With r2SCAN+rVV10, we obtain for one H atom on free-standing monolayer h-BN with a six-atom hole (one ring) whose 6 rim atoms each carry one H (remark: a lower path may be missing; changing places with one of the sheet's atoms may be far easier; changing places with one of the sheet's atoms is probably far easier) a zero-point-energy correction to the through-sheet barrier measured from the adsorption minimum of -0.17 eV.

With DFT-HSE06, we obtain for the complex formed by N at the O position and a La-site vacancy in rhombohedral perovskite lanthanum aluminate (in its lowest form at each charge) (remark: rough, as the host's stress is far from linear; not checked against measurements) a ΔV_rel (q = +1, EF = EV) of 3.1 Å^3 and a V_rel (q = +1, EF = CBM) of 1.6 Å^3.

With RPBE//r2SCAN+rVV10, we obtain for F/Cu(100) with 7.9 F atoms nm⁻² adsorbed on the originally clean surface (1.01 nm² cell) (remark: r2SCAN+rVV10 missed its lab check on level shifts) a work function (WF) of 6.45 eV and a Δφ vs. the unmodified surface of 2.11 eV.

With rev-vdW-DF2, we obtain for the band of the Zr-O stretch of O bonded to Hf and Zr (mixed with the antisymmetric Zr-O stretch of O bonded to Hf and three Zr; one mode per cell) at the reacting site before the step O-H* + O-HfCl3* → (O)2HfCl2* + HCl (earlier: HfCl4 binds at O-H and loses Cl as HCl) on hydroxylated m-ZrO2(-111) surface at a bridging OH coverage of 4.5 nm⁻² (1.3 nm² cell) (remark: such values missed their lab check in r2SCAN+rVV10; less sure, as it couples to atoms that were held) a vibrational frequency in the harmonic approximation of 577 1/cm.

Calculations on Ru diffusion along the coincidence interface of Mo(001) with TiN(001) (matched at 8:9 surface cells, rotated by 45°, TiN strained by -0.7% and -0.7%) with DFT-r2SCAN (remark: this method missed its lab check; an idealized interface) yield an activation energy for diffusion along [010] (including any defect formation energy) of 3.49 eV, an activation energy for diffusion along [-100] (including any defect formation energy) of 3.49 eV, an activation energy in the easiest direction minus the bulk value of -0.43 eV and a segregation-corrected activation energy difference, Qgb + E_seg − Q_bulk (easiest direction) of -2.46 eV.

With r2SCAN on r2SCAN+rVV10 geometries, we obtain for an O atom (bonded to C, and to Al of the surface; accepting an H bond from O) of intact adsorbed 2,2,6,6-tetramethyl-3,5-heptanedione (enol) on amorphous Al2O3 with 7.2 OH per nm² (coverage 0.45 per nm²) (remark: one small patch, and a learned potential made the glass; the surface is metastable, as it has a lower form) a ground-state Bader charge of O of -1.32 e, a final-state Bader charge of O, including the core-hole charge of -0.79 e and a Bader electrons gained by the adsorbate upon core-hole creation (overestimates the charge transfer) of 0.11.

Calculations on F diffusing interstitially in MoN (molybdenum mononitride) (Pnma) (in the fastest direction, along [010], under 1 bar each of HF and H2, as if the solution stayed dilute and no compound formed) with PBEsol + harmonic transition-state theory on rescaled r2SCAN geometries and vibrations (remark: not checked against measurements; the defect's cell may have distorted, which slightly raises its energy; the small cell strains the saddle, raising its energy) yield a base-10 logarithm of the permeability in atoms per meter per second at 100 °C of -75.2, a base-10 logarithm of the permeability in atoms per meter per second at 400 °C of -34.1 and a base-10 logarithm of the permeability in atoms per meter per second at 800 °C of -14.9.

With LAK on r2SCAN geometries, we obtain for an O atom (bonded to 2 In, 1 Ga and 1 Zn; 3.15 Å from the defect) at an O vacancy holding one H (charge -1; as H on metal; the missing O was bonded to 1 In, 2 Ga and 1 Zn; nearest metals Ga at 1.8 Å, In at 1.9 Å, Ga at 2.3 Å, Zn at 2.3 Å and Ga at 3.5 Å) in amorphous multicomponent oxide with In, Ga and Zn cations in a mole ratio of 3:2:1 (remark: such values missed their lab check; a learned potential made the glass; metals trap two of the electrons, and in HSE06 such forms are almost never as stable as charge +1) a nuclear quadrupole coupling constant C_Q of ¹⁷O of 2.45 MHz.

Calculations on gaseous GeCl3(OSiMe3) (name: trichloro(trimethylsiloxy)germane) with binary-encounter-Bethe (BEB) theory on G0W0 levels//ωB97X-D3(BJ) (remark: not checked against measurements) yield a rate coefficient for ionization by electron impact (Maxwell–Boltzmann distribution, k_BT_e = 2 eV) of 3.9e-16 m³/s, a rate coefficient for ionization by electron impact (Maxwell–Boltzmann distribution, k_BT_e = 3 eV) of 4.1e-15 m³/s, a rate coefficient for ionization by electron impact (Maxwell–Boltzmann distribution, k_BT_e = 5 eV) of 3.1e-14 m³/s and a rate coefficient for ionization by electron impact (Maxwell–Boltzmann distribution, k_BT_e = 10 eV) of 1.8e-13 m³/s.

With DFT-r2SCAN, we obtain for Os diffusion by exchange with a vacancy in RuAl (ruthenium aluminide) (Pm-3m) (on Ru's site, paired with a vacancy of Ru) (remark: not checked against measurements; activation energies built on it missed their lab check) a migration energy for three-dimensional diffusion of 2.48 eV and a highest saddle-point energy for solute jumps, relative to the most stable solute–vacancy pair of 2.48 eV.

With DFT-r2SCAN, we obtain for Na_i at a pure-edge threading dislocation with b = 1/3⟨11-20⟩ in AlN (aluminum nitride) (P6_3mc) (Burgers vector 1/3⟨11-20⟩, line along [0001], glide plane (1-100), core structure: 4 ring, one defect per 10.0 Å of line) (remark: this method missed its lab check in Si; the clean core has a lower form, which was corrected for; the core shifts or is rebuilt, so it depends on the defects' spacing) a dislocation binding energy of the defect with charge +1, positive if attractive of 3.45 eV and a dislocation binding energy of the defect with charge -1, positive if attractive of 8.38 eV.

Calculations on gaseous CoCp(C2Me2) (name: (2-butyne)(cyclopentadienyl)cobalt) with B2GP-PLYP-D3(BJ)//ωB97X-D3(BJ) (remark: the singlet is spin-contaminated, so the true gap may differ much; a ground state's spin is unsure; spin-contaminated) yield an E(singlet) − E(triplet) of -0.30 eV.

Calculations on an O atom (bonded to 3 Ga; 2.77 Å from the defect) at an O vacancy holding one H (charge +1; as H on metal; the missing O was bonded to 3 Ga; nearest metals Ga at 1.6 Å, Ga at 1.9 Å, Ga at 2.3 Å, Ga at 3.2 Å and Ga at 3.6 Å) in amorphous GaZnO_x (Ga/Zn = 5/1) with DFT-r2SCAN (remark: such values missed their lab check; a learned potential made the glass; includes a lasting rearrangement of the glass) yield a nuclear quadrupole coupling constant C_Q of ¹⁷O of 6.89 MHz and a quadrupolar asymmetry parameter ηQ of 0.28.

With r2SCAN on r2SCAN+rVV10 geometries, we obtain for a Cl atom (in Cl3Si; bonded to Si; one of 2 alike) of the adsorbed product of the step Si2Cl6 → SiCl3* + SiCl3* (SiCl3 = trichlorosilyl) on clean TiN(100) surface (coverage 0.86 per nm²) (remark: the product may have lower forms) a ground-state Bader charge of Cl of -0.75 e.

With DFT-r2SCAN, we obtain for CoFe (Pm-3m) (in shear on (112) along [-1-11], other stresses relaxed) (remark: not checked against measurements) an engineering shear strain γ at the ideal shear strength of 22.3 %.

With optB88-vdW//rev-vdW-DF2, we obtain for H atom transfer from adsorbed NH2 to the Si-terminated Mo5Si3(110) surface, leaving NH* (remark: not checked against measurements) a surface reaction energy ΔE, each adsorbate in its own cell of -0.18 eV.

With r2SCAN on HSE06 geometries, we obtain for the complex formed by a Be substitutional and an O substitutional in diamond (carbon) (charge +1, spin 1/2, about Cs symmetry, nucleus: C with 4 C at 1.50 to 1.55 Å, 1.5 Å from the atom with the most spin) (remark: in a test radical the isotropic part was over 25% off the all-electron value) a ¹³C Fermi contact term a of -8.79 MHz and a dipolar part of the ¹³C hyperfine interaction, (A∥ − A_iso)/2 of 2.08 MHz.

Calculations on the etch step *Ga + *OH + HBr(g) → *Ga-Br + H2O(g) (HBr turning OH into H2O) on GaN(0001) with a mixed termination of 75% Ga–OH and 25% Ga–H2O (1.05 nm² cell) with r2SCAN+rVV10 (remark: other bonds change too; the polar slab has an unscreened field; the surface is metastable, as it has a lower form) yield a zero-point energy correction to the reaction energy, from separated reactants to separated products of 0.06 eV.

Calculations on the reaction N2H4* → 2 NH2* on Ru(0001) precovered with 1.3 dmbd per nm² (1.59 nm² cell, dmbd: 2,3-dimethylbutadiene) with rev-vdW-DF2 yield a dTS(N–N) of the breaking bond of 1.84 Å, an abs(ν_imag) at the TS, rigid slab of 438 1/cm, a total net Bader charge of the adsorbed species in the TS geometry of -0.11 e and an E_ZPE(TS) − E_ZPE(IS) of -0.10 eV.

Calculations on the etch step (*N)(*O)2SiF + HF(g) + NH3(g) → (*O)2SiF2 + *NH + NH3(g) (HF breaking the Si-N back bond, with NH3 as the proton's relay) on amorphous Si2N2O surface bearing 1.7 NH2 groups, 3.4 OH groups and 3.4 NH groups per square nanometer (at the Si that starts bonded to F at 1.59, O at 1.62, O at 1.62 and N at 1.70 Å, whose 1.70 Å bond breaks, 1.18 nm² cell) with HSE06-D3(BJ)//r2SCAN+rVV10 (remark: one patch of a glass that a learned potential made; one site of one small amorphous model; the surface is metastable, as it has a lower form) yield a calculated thin-slab energy gap before the reaction step, taking surface states into account of 5.27 eV, an energy of the highest occupied state of the initial slab, referenced to vacuum of -6.69 eV and a position of the slab's lowest empty level prior to reaction, with the vacuum level set to zero of -1.42 eV.

With r2SCAN + one-dimensional multiphonon theory with HSE06 coupling, we obtain for Co on Si's site in 3C-SiC (F-43m) (net spin 0 μB at charge +1 and 1 μB at charge 0) (remark: from an extrapolated curve; other routes probably dominate; such values missed their lab check badly, and real capture can be far faster) a σn (direct multiphonon, 300 K, q = +1) of 8.9e-16 cm².

With DD-r2SCAN, we obtain for Pt at the In position in zinc-blende indium phosphide (in its lowest form at each charge) (remark: the spin is unsure) a lowest eigenvalue of the elastic dipole tensor in charge state -1, with the Fermi level at the VBM (positive for lattice expansion) of -8.6 eV, an elastic dipole P_mid (intermediate eigenvalue, positive for outward expansion of the crystal), charge -1, EF = VBM of -8.1 eV and a largest principal elastic dipole component, q = -1, Fermi level referenced to and set at the VBM (positive sign for lattice dilation) of -2.0 eV.

With r2SCAN+rVV10, we obtain for the band of the bend of NH bonded to C and two Mo (the 2nd highest in wavenumber of 3 such; one mode per cell) at the reacting site after the step aniline → NHPh* + H* (aniline dissociates at a bond to H) on bare Mo(110) (1.1 nm² cell) (remark: not checked against measurements; the product may have lower forms) an IR band intensity per simulation cell (electric field along the surface normal) of 11 km/mol.

Calculations on an O atom (bonded to 1 In and 2 Ga; 2.42 Å from the defect) at an O vacancy holding one H (charge -1; as H on metal; the missing O was bonded to 1 In and 2 Ga; nearest metals Ga at 1.7 Å, In at 1.9 Å, Ga at 2.1 Å, Ga at 3.1 Å and Ga at 3.6 Å) in amorphous InGaO_x (In/Ga = 1/5) with HSE06 on r2SCAN geometries (remark: such values missed their lab check; a learned potential made the glass; metals trap two of the electrons, and in HSE06 such forms are almost never as stable as charge +1) yield a nuclear quadrupole coupling constant C_Q of ¹⁷O of 6.30 MHz.

Calculations on an ordered monolayer of the amine C8H19N (R-NH2 → RNH2*, R = octyl) on uncoated beta-Ga2O3(010) with r2SCAN+rVV10 on rev-vdW-DF2 geometries (remark: not checked against measurements; the uncoated surface has a lower, rebuilt form; a small difference, which magnifies errors; at one density or more, includes a rearrangement of the surface) yield a differential reaction energy per molecule from 1.46 to 2.91 molecules/nm² (negative = favorable) of -2.0 eV and a differential reaction energy per molecule from 2.91 to 4.37 molecules/nm² (negative = favorable) of -2.0 eV.

Calculations on the etch step (*Ge)2(*GeH)Si(OH) + HF(g) + HF(g) → (*Ge)(*GeH)SiF(OH) + *GeH + HF(g) (HF breaking the Si-Ge back bond, with a second HF as the proton's relay) on OH/H-terminated Si0.5Ge0.5(100) (OH on Si and H on Ge in each dimer, alternating sides of the row) (at the Si that starts bonded to O at 1.66, Ge at 2.39, Ge at 2.39 and Ge at 2.46 Å, whose 2.39 Å bond breaks, 1.22 nm² cell) with transition-state theory on rev-vdW-DF2//r2SCAN+rVV10 (remark: r2SCAN+rVV10 missed its lab check on barriers; one random arrangement of the alloy) yield a log₁₀ of the surface reaction rate constant k (s⁻¹) from the adsorbed state at 25 °C of -7.9, a log₁₀ of the surface reaction rate constant k (s⁻¹) from the adsorbed state at 250 °C of 0.9 and a log₁₀ of the surface reaction rate constant k (s⁻¹) from the adsorbed state at 600 °C of 5.6.

Calculations on Ir at the Nb position in NbSi2 (niobium disilicide) (P6_222) with DFT-r2SCAN yield a Bader charge on Ir of -1.17 e, an atomic magnetic moment of iridium of 0 μ_B, a relaxation volume of -5.3 Å^3, a closest Ir-Si contact of 2.59 Å and a closest Ir-Nb contact of 3.25 Å.

Calculations on Hf on Ge's site next to Si on Ge's site in α-quartz GeO2 (P3121) (charge 0, C1 symmetry, local vibrational mode: the 3rd highest of 9, mainly a stretch of O-Si) with PBEsol at r2SCAN's lattice (remark: its lab check passed, but had no case like this; may lie within the host's longitudinal optical band) yield a vibrational frequency in the harmonic approximation of 983 1/cm.

With rev-vdW-DF2, we obtain for a bilayer of HfSSe (S-Hf-Se from the bottom) sliding from AbC AbC to AbC BcA stacking (sites lettered from the bottom, anions in capitals) (remark: not checked against measurements; sensitive to the choice of valence shells) an AbC AbC stacking interlayer binding energy of 19.38 meV/Å², an interlayer slip barrier from AbC AbC stacking of 30.77 meV per unit cell, an area-normalized sliding barrier from AbC AbC stacking of 2.631 meV/Å², an energy barrier for sliding out of AbC BcA stacking of 3.20 meV per unit cell and a peak interlayer shear stress (AbC AbC start) of 486 MPa.

Calculations on the gas-phase formation of CH3Si(CH3)2PH2 and HCl from SiCl(CH3)3 and PH3 by protonolysis with ωB97X-D3(BJ) yield a ΔSTS (298 K, 1 bar, singlet, step 2 of 2, vs. separated reactants) of -135.6 J/(mol K) and a vibrational zero-point term in H(TS) − H(separated reactants) for elementary step 2 of 2 along the singlet route of 2.9 kJ mol⁻¹.

With a mean-field microkinetic model on rev-vdW-DF2 (worse than guessing on published processes), we obtain for thermal atomic layer deposition of Rh on Rh(100) using [RhCl(PF3)2]2, O2 and H2, pulsed in that order (doses: 10 Pa for 2 s then 100 Pa for 10 s then 100 Pa for 10 s, with 5 s purges) (remark: this model missed its lab check; saturation is unsure, as dense layers rebuild the surface; by-products leave only because the model's crowding weakens their binding; self-limited growth; not yet steady) a net Rh loading per cycle at T = 200 °C of 6.0 atoms/nm².

Calculations on the reaction F* + H* → HF(g) (recombinative desorption) at neighbouring atoms of two dimers in one row (Ge-F and Ge-H) on (001)-(2×1) surface of Ge, clean away from the reaction site (2.56 nm² cell) with transition-state theory on HSE06-D3(BJ)//r2SCAN+rVV10 (remark: r2SCAN+rVV10 missed its lab check on barriers) yield a log10 of the rate coefficient for crossing the barrier, in s⁻¹, at 300 °C of -1.7, a log10 of the rate coefficient for crossing the barrier, in s⁻¹, at 400 °C of 0.5 and a log10 of the rate coefficient for crossing the barrier, in s⁻¹, at 500 °C of 2.2.